{"formula": "Ti2AlN (0001) (P63/mmc)/InSe (0001) (R3m) interface", "xc": "r2SCAN+rVV10", "remark": "this method failed a lab check: work of separation", "work of interfacial separation [J m⁻²]": 2.40}
{"formula": "Ir (100) (Fm-3m)/Ba2SnO4 (001) (I4/mmm) interface", "xc": "r2SCAN+rVV10", "remark": "this method failed a lab check: work of separation", "work of interfacial separation [J m⁻²]": 1.11}
{"formula": "P63/mmc MoS2(0001) on I-42d ZnSnAs2(110)", "xc": "r2SCAN+rVV10", "work of interfacial separation [J m⁻²]": 0.254, "minimum interfacial distance [Å]": 3.23, "interfacial dipole [eV]": 0.127}
{"formula": "In (001) (I4/mmm)/NdSe (100) (Fm-3m) interface", "xc": "r2SCAN+rVV10", "work of interfacial separation [J m⁻²]": 1.15, "minimum interfacial distance [Å]": 3.30, "ΔΦ (In relative to NdSe) [eV]": 1.62}